When ordered Al$_{0.5}$In$_{0.25}$Ga$_{0.25}$N in Pm, No. 6 is calculated with PET-MAD-S 1.6 (machine-learned potential), the bulk elastic modulus is 185 GPa.